[HSE06] θ-Al2O3 [C2/m], Hf on Al's site next to Si on Al's site, in its lowest form at each charge (remark: not checked against measurements): relaxation volume (charge -2, Fermi level at the valence band top) = 15.6 Å³, relaxation volume (charge -2, Fermi level at the conduction band bottom) = 1.0 Å³, slope of the formation energy with tensile biaxial strain in the (001) plane (charge -2, Fermi level at the valence band top) = -145 meV/%, slope of the formation energy with tensile strain under uniaxial stress along [100] (charge -2, Fermi level at the valence band top) = 4 meV/%
[DD-r2SCAN] 4H-SiC [P63mc], Ga on Si's site next to interstitial C, in its lowest form at each charge (remark: not checked against measurements): relaxation volume (charge 0) = 14.8 Å³, slope of the formation energy with tensile biaxial strain in the (001) plane (charge 0) = -463 meV/%, slope of the formation energy with tensile strain under uniaxial stress along [100] (charge 0, minimum over orientations) = -315 meV/%, slope of the formation energy with tensile strain under uniaxial stress along [100] (charge 0, maximum over orientations) = -119 meV/%